With DFT (LDA), we obtain for LiHfZrN3 [C2/m] (remark: doubtful: it includes the strain energy of another functional's geometry) a LiHf2N3–LiZr2N3 mixing energy (P-3m1 endmembers as reference) of 1.969 meV atom⁻¹.